Ta on Ti's site in rutile TiO2 [P42/mnm] (charge 0, spin 1/2, about C2v symmetry) was studied in PBEsol on HSE06 geometries (remark: the defect's images may have set the spin's place), where its N↑ − N↓ summed over all O atoms equals 0.03 electrons, its N↑ − N↓ summed over all Ta atoms equals 0.00 electrons and its N↑ − N↓ summed over all Ti atoms equals 0.97 electrons.
The Ti–vacancy complex (Ti_Zr–V_O) in baddeleyite (zirconia) (q = +1, S = 1/2, 3-fold coordinated O site with a mean Zr–O distance of 2.09 Å, approximate C1 symmetry) was studied in HSE06, where its N↑ − N↓ summed over all O atoms equals 0.09 electrons, its N↑ − N↓ summed over all Ti atoms equals 0.87 electrons and its N↑ − N↓ summed over all Zr atoms equals 0.04 electrons.
Within DD-PBE0 on HSE06 geometries, Ti-site Pd (Pd_Ti) in tetragonal strontium titanate [I4/mcm] (net charge -2, total spin 1, approximate point group Ci) (remark: some of the distortion may be the host's own) is found to have a N↑ − N↓ summed over all O atoms of 0.50 electrons, a N↑ − N↓ summed over all Pd atoms of 1.34 electrons, a N↑ − N↓ summed over all Sr atoms of -0.01 electrons and a N↑ − N↓ summed over all Ti atoms of 0.17 electrons.
Tc on Si's site in alpha-quartz SiO2 [P3221] (charge -1, spin 2, about C2 symmetry) was studied in r²SCAN on HSE06 geometries, where its N↑ − N↓ summed over all O atoms equals 0.72 electrons, its N↑ − N↓ summed over all Si atoms equals 0.06 electrons and its N↑ − N↓ summed over all Tc atoms equals 3.22 electrons.